Pt diffusion along the Σ5(210)[001] STGB in fcc Cu was studied in r²SCAN (remark: this method missed its lab check), where its segregation energy, E_seg, with respect to the most stable bulk site in Cu (negative for attraction) equals -0.35 eV.
An O atom (bonded to 2 In and 1 Zn at 1.93 to 2.09 Å) in a-In-Zn-O (cation ratio In:Zn = 5:1) (defect-free, quenched sample 2) was studied in HSE06 on r²SCAN geometries (remark: such values missed their lab check; a learned potential made the glass), where its ¹⁷O NMR quadrupolar coupling parameter C_Q equals 5.13 MHz.
Within PBEsol on HSE06 geometries, hydrogen at an interstitial site paired with a magnesium vacancy in rock-salt magnesium oxide (charge 0, spin 1/2, about C4v symmetry, nucleus: Mg with 6 O at 2.04 to 2.15 Å, 2.14 Å from the atom with the most spin, mean of 4 alike) (remark: HSE06, which gave the structure, may spread the hole too far) is found to have an e²qQ/h for ²⁵Mg of 1.10 MHz and a Voronoi spin population of the atom of -0.003 electrons.
Within r²SCAN+rVV10//rev-vdW-DF2, BCl3 on Ir(111) (remark: the same calculation in rev-vdW-DF2 missed its lab check) is found to have a binding energy to the surface (negative if bound) of -1.58 eV and an E_form (ref. HCl(g), BH3(g), H2(g)) of -3.99 eV.
Within r²SCAN+rVV10, one Cu adatom on defective free-standing monolayer 1T-PtSe2 (one Pt vacancy) (at the transition state for passing through) (remark: the spin state depends on the k-mesh) is found to have a μ_Cu (Hirshfeld) of 0.07 Bohr magnetons and a M_tot of 1 Bohr magnetons.
Within HSE, a fluorine atom occupying an arsenic lattice site in ZB indium arsenide (remark: this charge state isn't settled) is found to have a shortest F–In separation, defect charge +2 of 2.25 Å and a fluorine displacement from the lattice site in the +2 charge state of 0.77 Å.
Within transition-state theory on RPBE//r²SCAN+rVV10, the reaction Zn(CH3)2(g) + H* → ZnCH3* + CH4(g) (exchange with a surface group; the molecule's C atom bonds to the surface group's H atom, and the rest of the molecule stays on the surface) at a surface P atom on H-covered 2×2 GaP(001) surface (one H on each dimer, 1.18 nm² cell) (remark: not checked against measurements) is found to have a base-10 logarithm of the per-site rate (s⁻¹, per free site) of barrier crossing from the gas at 1 Torr and 400 °C of -8.0, a base-10 logarithm of the per-site rate (s⁻¹, per free site) of barrier crossing from the gas at 1 Torr and 550 °C of -6.2 and a base-10 logarithm of the per-site rate (s⁻¹, per free site) of barrier crossing from the gas at 1 Torr and 700 °C of -4.9.
γ-zirconium monohydride [P4_2/mmc, No. 131] (r2SCAN structure) was studied in LAK + Boltzmann transport with a constant mean free path (remark: not checked against measurements), where its [ρ(B) − ρ(0)]/ρ(0) (orbital, B ⊥ J, mean of three axes, Bλ = 100 T nm) equals 1.3 %, its [ρ(B) − ρ(0)]/ρ(0) (orbital, B ⊥ J, mean of three axes, Bλ = 1000 T nm) equals 40 %, its three-axis-averaged longitudinal orbital magnetoresistance at Bλ = 100 T·nm equals 0.21 % and its three-axis-averaged longitudinal orbital magnetoresistance at Bλ = 1000 T·nm equals 5.6 %.
Within HSE06 on r²SCAN geometries, a Zn atom (bonded to 4 O; to 5 O without the defect; 3.68 Å from the defect) at interstitial H (charge -1; as H on metal; nearest metals In at 1.8 Å, In at 2.2 Å, Ga at 2.9 Å, In at 3.0 Å and Zn at 3.7 Å) in amorphous indium gallium zinc oxide with an atomic ratio of In:Ga:Zn = 3:1:1 (remark: such values missed their lab check; a learned potential made the glass; usually not the lowest form at this charge; includes a lasting rearrangement of the glass) is found to have an electric quadrupole interaction constant C_Q(⁶⁷Zn) of 48.4 MHz.
The reaction [C6H4N3]* + HfCp(NMe2)3 → NMe2* + [C6H4N3]Hf(C5H5)(NMe2)2 (HfCp(NMe2)3 = (cyclopentadienyl)tris(dimethylamido)hafnium) at a full inhibitor layer of benzotriazole (bound by benzotriazole + NH2* → C6H4N3* + NH3; 3.4 per nm²) on a-Si3N4 with 4.3 NH2/nm² and 4.3 NH/nm² (1.16 nm² cell, gas at 10 Pa) was studied in transition-state theory on HSE06-D3(BJ)//r²SCAN+rVV10 (remark: not checked against measurements; from a constrained structure, not a true saddle; its edge-sharing tetrahedra may be unusually reactive; one patch of a glass that a learned potential made; the slab has a lower form; with estimated vibrations), where its activation energy of the reaction from the adsorbed state, from the local Arrhenius slope at 250 °C equals 5.38 eV, its log10 of the rate constant from the adsorbed state in s⁻¹ at 250 °C equals -40.8 and its log10 of the reaction probability per surface collision at 250 °C equals -53.2.
one HF molecule on free-standing nanoporous graphene (one C6 ring removed, 6 pore-edge C atoms replaced by N) was studied in HSE06-D3(BJ) on r²SCAN+rVV10 geometries (remark: r2SCAN+rVV10 missed its lab check on the few such cases measured), where its adsorption energy E_ads in the physisorbed state (negative when bound) equals -0.500 eV.
Within r²SCAN+rVV10 with HSE06 band edges, N on Sb's site in zinc-blende GaSb [F-43m] (remark: a charge may not be stable; a further charge may be stable) is found to have a minimum stable charge q_min of -2 e.
An F atom (bonded to Si; one of 2 alike) of gaseous silicon difluoride (SiF2) (isolated molecule) was studied in HSE06 ΔSCF on r²SCAN+rVV10 geometries, where its F 1s XPS binding energy on the vacuum scale with single-line experimental calibration equals 693.11 eV and its ΔBE(F 1s) vs. F bonded to H in HF(g) equals -1.20 eV.
Within r²SCAN + Boltzmann transport with a constant mean free path, SrCu2Ge2 [I4/mmm, No. 139] (r2SCAN structure) (remark: not checked against measurements) is found to have a [ρ(B) − ρ(0)]/ρ(0) (orbital, B ⊥ J, mean of three axes, Bλ = 100 T nm) of 0.69 %, a [ρ(B) − ρ(0)]/ρ(0) (orbital, B ⊥ J, mean of three axes, Bλ = 1000 T nm) of 21 %, a three-axis-averaged longitudinal orbital magnetoresistance at Bλ = 100 T·nm of 0.20 % and a three-axis-averaged longitudinal orbital magnetoresistance at Bλ = 1000 T·nm of 7.1 %.
an isolated pair of neutral Ti and W atoms (lowest electronic state found, relative to the separate atoms) was studied in scalar-relativistic Hartree-Fock (remark: not checked against measurements; lacks spin-orbit coupling, which matters here), where its potential energy of interaction with the atoms 1.6 Å apart equals 9.662 eV, its potential energy of interaction with the atoms 1.8 Å apart equals 5.359 eV and its potential energy of interaction with the atoms 2 Å apart equals 3.328 eV.
the gas-phase reaction WOCl4 + H2 → W(O)HCl3 + HCl was studied in ωB97M(2)//PBE0-D3(BJ) (remark: not checked against measurements), where its enthalpy change of the reaction at 298 K equals 66.3 kJ/mol.
free-standing defect-free h-BN monolayer with one Mn adatom, at 4% biaxial tensile strain was studied in rev-vdW-DF2 on r²SCAN+rVV10 geometries (remark: the same calculation in r2SCAN+rVV10 missed its lab check), where its binding energy at the most stable site, relative to the free atom (positive = bound) equals 0.16 eV and its relative energy of the permeation transition state (reference: isolated atom) equals 4.34 eV.
Within LAK on r²SCAN geometries, an O atom (bonded to 2 In and 1 Ga; 3.47 Å from the defect) at an O vacancy (charge +2; the missing O was bonded to 2 In and 1 Ga; nearest metals In at 2.5 Å, In at 2.6 Å, Ga at 2.9 Å, Ga at 3.1 Å and In at 3.5 Å) in a-In-Ga-O (cation ratio In:Ga = 3:1) (remark: such values missed their lab check; a learned potential made the glass) is found to have a ¹⁷O NMR quadrupolar coupling parameter C_Q of 5.16 MHz.
N_O in amorphous In-Ga-Zn-O (In:Ga:Zn = 1:3:2) (at an O site originally bonded to Ga at 1.85 Å, In at 2.09 Å, In at 2.09 Å, Fermi level at the conduction band minimum, against ½N2 and ½O2) was studied in HISS (remark: a learned potential made the glass; not checked against measurements, and a related check on crystals missed; one site in one model), where its formation energy at charge +1 equals 5.97 eV and its formation energy at charge -1 equals 3.90 eV.
Within r²SCAN, m-ZrO2 (-102) twin boundary (remark: not checked against measurements; the cut leaves faces that lie above the crystal's plain ones) is found to have a work of separation into two free surfaces of 2.59 J/m^2.
an N dangling bond (backed by three Ga) with added H near the interface of Si3N4 on the polar faces of Al0.25Ga0.75N (1.0 Å into the Al0.25Ga0.75N from interface 2, the N face, (000-1), of Al0.25Ga0.75N against Si3N4) was studied in HISS (remark: one site in one model; a lower structure may be missing; not checked against measurements), where its energy gain on capture of a free H atom (positive if bound) without change of the charge state 0 equals 4.82 eV, its E_b vs. free H atom (E_F = E_V of Al0.25Ga0.75N, positive when bound) equals 4.82 eV, its BE w.r.t. free H atom (positive = bound, midgap E_F in Al0.25Ga0.75N) equals 4.53 eV and its E_b vs. free H atom (E_F = E_c of Al0.25Ga0.75N, > 0 if bound) equals 2.23 eV.
Within r²SCAN with semicore states, an O atom (bonded to 2 In, 1 Ga and 1 Zn at 1.92 to 2.18 Å) in amorphous InGaZnO4 of low density (5.24 g/cm³) (defect-free, quenched sample 7) (remark: such values missed their lab check; a learned potential made the glass) is found to have a ¹⁷O NMR quadrupolar coupling parameter C_Q of 2.67 MHz.
An oxygen vacancy paired with a sulfur atom occupying an oxygen lattice site in monoclinic gallium oxide (charge +2, on the O site with 4 Ga at 1.87 to 2.07 Å and the O site with 3 Ga at 1.84 to 1.94 Å) was studied in r²SCAN, where its Bader charge on a single O atom at 4.9 Å from the defect centre equals -1.30 e.
Within r²SCAN+rVV10, atomic hydrogen adsorbed on the clean (0001) facet of Co (coverage 1.19 per nm²) is found to have a shortest H_ads–Co_surf bond distance of 1.74 Å.
Within scalar-relativistic r²SCAN, an isolated H⁰–Rh⁰ atom pair (lowest electronic state found, spin-unrestricted) is found to have an expectation value of S² at a separation of 1.2 Å of 2.00 and an expectation value of S² at a separation of 1.3 Å of 2.00.
O at an interstitial site in amorphous Ga-Zn oxide (Ga:Zn = 1:1 at. ratio) (at a site where it rests at charge 0 as a peroxide ion, with O bonded to Ga at 1.91 Å, Zn at 2.00 Å, and O bonded to Ga at 1.89 Å, Zn at 2.32 Å) was studied in HSE (remark: a learned potential made the glass; not checked against measurements, and a related check on crystals missed; a single hole may be bound too weakly; one site in one model; a lower form of another sort isn't counted), where its (0/-) acceptor level below the conduction band equals 0.90 eV, its (-/2-) double acceptor level below the conduction band equals 2.06 eV, its acceptor ionization energy (0/-) equals 2.02 eV and its (-/2-) double acceptor level above the valence band equals 0.86 eV.
Within binary-encounter-Bethe (BEB) theory on Hartree-Fock orbitals with an ωB97M-V threshold, gaseous HOCl (name: hypochlorous acid) (remark: not checked against measurements) is found to have a total ionization cross section at an incident electron energy of 12 eV of 0.0726 Å², a total ionization cross section at an incident electron energy of 15 eV of 0.530 Å², a total ionization cross section at an incident electron energy of 20 eV of 1.47 Å², a total ionization cross section at an incident electron energy of 30 eV of 3.03 Å², a total ionization cross section at an incident electron energy of 50 eV of 4.47 Å² and a total ionization cross section at an incident electron energy of 70 eV of 4.88 Å².
A C atom (bonded to 3 H and N; one of 4 alike) of intact adsorbed SiH2(NMe2)2 on CoSi2(111) (bare, Si-Co-Si termination) (coverage 0.91 per nm²) was studied in r²SCAN ΔSCF on r²SCAN+rVV10 geometries (remark: not checked against measurements; partly dissociated, with a bond stretched by over 18%), where its core-level C 1s binding-energy shift (relative to C bonded to 3 H and N in gaseous SiH2(NMe2)2, after adding the adsorbate-free surface's work function) equals -0.72 eV, its initial-state part of the C 1s shift (relative to C bonded to 3 H and N in gaseous SiH2(NMe2)2, after adding the adsorbate-free surface's work function) equals 1.44 eV and its final-state (screening) part of the C 1s shift (relative to C bonded to 3 H and N in gaseous SiH2(NMe2)2, after adding the adsorbate-free surface's work function) equals -2.16 eV.
Within LAK + Landauer transport, the N-doped bcc Mo Σ75 (3 -4 0)/(2 -11 10) 52.2° asymmetric GB (lowest arrangement found, 2.69 solute atoms per nm²) (remark: the same calculation in r2SCAN missed its lab check on pure metals' clean boundaries) is found to have an excess specific resistance relative to the clean boundary of 0.121 fΩ m², a resistance–area product (RA) of 1.12 fΩ m², a 1 − T̄ for electrons incident from the (3 -4 0) grain (T̄ = mean transmission probability) of 56.4 %, a 1 − T̄ for electrons incident from the (2 -11 10) grain (T̄ = mean transmission probability) of 55.7 % and a Landauer conductance per unit cross-sectional area of 0.4999 ×10¹⁵ S/m².
Within a mean-field microkinetic model on rev-vdW-DF2 (worse than guessing on published processes), thermal ALD of Rh on Rh(111) using CpRh(butadiene) followed by O2 and then CH3OH (doses: 10 Pa for 2 s then 100 Pa for 10 s then 100 Pa for 10 s, with 5 s purges) (remark: this model missed its lab check; the precursor already loosens a ligand as it lands; the model has no sink for the precursor's carbon, so any that stays limits growth; no sign that the precursor is stable; the precursor may go on decomposing, so the real window may end far lower; the film may be impure) is found to have a T_max of the ALD window (temperature scan from 50 to 400 °C) of 400 °C.
Within HSE, a molybdenum atom occupying a germanium lattice site in tetragonal germanium dioxide (in its lowest form at each charge) (remark: not checked against measurements) is found to have a defect relaxation volume in charge state +2 at E_F = E_VBM of 6.8 Å^3, a relaxation volume ΔV_rel of the +2 charge state, Fermi energy at the conduction band edge of 23.7 Å^3, a slope of defect formation energy vs. (001) biaxial tensile strain, charge state +2, Fermi level at VBM of -138 meV/% and a ∂E_form/∂ε for [100] uniaxial loading with free lateral relaxation, tensile strain positive, charge +2, Fermi energy at the VBM of -38 meV/%.
Within LAK on r²SCAN geometries, an O vacancy (charge +1; the missing O was bonded to 1 In and 2 Ga; nearest metals Ga at 1.7 Å, In at 1.9 Å, Ga at 2.6 Å, Ga at 3.3 Å and In at 3.4 Å) in a-In-Ga-O (cation ratio In:Ga = 1:1) (remark: not checked against measurements; a learned potential made the glass; this form is never the stable one in HSE06) is found to have a second-moment width √M_2 of the full In, Ga and H ESR hyperfine envelope of 206.1 mT, an rms width of the whole ESR spectrum from In, Ga and H hyperfine coupling with the dominant nucleus omitted of 32.4 mT and a normalized participation ratio of the spin density (~180-atom cell) of 0.045.